[DFT-HSE06] CsErS2 [R-3m, no. 166], -1.2% (0001) biaxial strain: magnetic moment = 0.75 Bohr magnetons per atom
[r2SCAN+D4] Sr2OI2 [Ibam], -1% biaxial strain in the (100) plane: lowest Γ-point phonon frequency excluding acoustic modes (imaginary reported as negative) = 45.09 cm⁻¹, ε∞ (isotropic average) = 3.687, long-wavelength index of refraction (isotropic average) = 1.920
[DFT-PBEsol] Sc2In2YN5 [R3m, no. 160]: compression modulus = 189 GPa
[WC] TaMnCoAl [F-43m, no. 216], at 4.5 gigapascals: cell volume per atom = 12.6 Å³ per atom
[DFT-r2SCAN] CuSbSn [P4/nmm, no. 129]: ΔHf = 0.15 eV/atom
[r2SCAN+SOC] CsRbThBaS4 [P2/m, no. 10]: cell volume per atom = 33.2 Å³ per atom
[DFT (LDA)] AgGaP2Se4S2 [C2, no. 5] (remark: doubtful): hole effective mass mh* harmonically averaged over directions = 0.547 m_0
[MACE-MPA-0 (machine-learned potential)] Cu2In [Cmcm]: ΔHf = 0.03 eV/atom [experiment: Cu2In (η, P63/mmc): formation enthalpy = -24 kJ/mol]
[DFT-r2SCAN] As4SiS8 [F-43m, no. 216], at 1 gigapascals: lowest Γ-point phonon frequency excluding acoustic modes (imaginary reported as negative) = 49.42 cm⁻¹, ε∞ (isotropic average) = 10.15, long-wavelength index of refraction (isotropic average) = 3.186, birefringence (ne − no) = 0.000
[DFT-PBEsol] Hf2SnGeO8 [Cmm2, no. 35]: lowest Γ-point phonon frequency excluding acoustic modes (imaginary reported as negative) = 83.21 cm⁻¹
[DFT-r2SCAN] CaAs2O6 [C2/m, no. 12]: lowest Γ-point phonon frequency excluding acoustic modes (imaginary reported as negative) = -181.8 cm⁻¹, ε∞ (isotropic average) = 2.969, long-wavelength index of refraction (isotropic average) = 1.723 [experiment: CaAs2O6 (P-31m): refractive index = 1.635 (at 589 nm, greatest principal value)]
[DFT-r2SCAN] AgYS2 [I41/amd, no. 141]: cell volume per atom = 22.0 Å³ per atom
[rev-vdW-DF2] 1T-HfS2 [P-3m1], +0.75% biaxial strain in the (0001) plane: theoretical energy gap = 0.94 eV [experiment: unstrained HfS2 (P-3m1): band gap = 2.0 eV (indirect)]
[HISS] zinc tin antimonide [I-42d, no. 122], -2% [110] uniaxial strain: cell volume per atom = 30.8 Å³ per atom
[DFT-HSE06] Rb2VMnF6 [Fm-3m]: maximum site-projected spin moment = 4.473 Bohr magnetons
[DFT-PBEsol] YAuZnIn [F-43m, no. 216], keeping the ScAuZnIn lattice: EPC constant λ = 0.337, electron mean free path at 300 K = 11.38 nm
[DFT (LDA)] RhGa [Pm-3m], on the lattice of CoGa: theoretical energy gap = 0.00 eV
[DFT-PBEsol] LaCu2P2 [I4/mmm, no. 139]: c33 = 130.4 GPa, c44 = 49.38 GPa, Drude plasma energy ħω_p averaged over directions = 4.564 eV, basal-plane Drude plasma energy ħω_p = 3.672 eV, Drude ħω_p (c-axis component) = 5.958 eV, direction-averaged ρλ = 16.42 10⁻¹⁶ Ω m²
[LDA (VWN)] NbNiCo4 [F-43m]: N(E) within ~0.2 eV of EF = 1.789 states/eV per atom, spin polarization near EF = -64.12 %, maximum site-projected spin moment = 0.890 Bohr magnetons
[PBE0] indium monoantimonide, +2.4% uniaxial deformation along [001], cell otherwise fixed (remark: doubtful: the run may have ended in a false, metastable or unconverged electronic or spin state): theoretical minimum direct band gap = 0.337 eV [experiment: unstrained InSb (F-43m): band gap = 0.17 eV (298 K)]
[MS1] RbKLi2Se2 [P4mm, no. 99], -1.5% (110) biaxial strain: E_strain = 2.349 meV per atom, direction-averaged in-plane stress σip (positive for tension) = -0.917 GPa
[DFT-PBEsol] InGa3AsBi3 [Amm2, no. 38], keeping the InAl3AsBi3 lattice: theoretical energy gap = 0.00 eV
[DFT-HSE06] Zr3Sc2Zn [P4/mmm, no. 123]: cell volume per atom = 22.2 Å³ per atom
[DFT-PBEsol] In5As3S3 [Pmm2]: ΔHf = -0.33 eV/atom
[rVV10] Sr2TeBr2 [R-3m, no. 166], +2.25% uniaxial deformation along [0001], cell otherwise fixed: E_strain = 1.244 meV per atom, uniaxial stress (tension positive) = 0.455 GPa
[DFT-r2SCAN] Fe5Ni3 [R32, no. 155]: cell volume per atom = 11.6 Å³ per atom
[DFT-r2SCAN] CrFe4Ni [F-43m, no. 216]: magnetic moment = 2.56 Bohr magnetons per atom
[LAK] L12 Fe3Ge, +0.8% (001) biaxial strain: magnetic moment = 2.01 Bohr magnetons per atom [experiment: unstrained Fe3Ge (cubic, Pm-3m): saturation moment per atom = 1.65 μB]
[DFT (LDA)] W3MoSi2C6 [P3m1, no. 156]: N(E) within ~0.4 eV of EF = 0.477 states/eV per atom
[DFT-r2SCAN] Ba2Ru2RhAuB4 [C222, no. 21]: theoretical density = 7.605 g/cm³, average distance from each atom to its closest neighbor = 2.348 Å, a-axis lattice constant = 5.560 Å, unit-cell parameter b = 11.58 Å, c lattice constant = 5.560 Å, avg. NN distance at the Ru site (4 neighbors) = 2.134 Å
[PET-MAD-S 1.6 (machine-learned potential)] Y3Sc2GaN6 [P4/mmm, no. 123]: ΔHf = -1.64 eV/atom
[DFT-PBEsol] Au9InSb2 [P-3m1, no. 164]: cell volume per atom = 18.6 Å³ per atom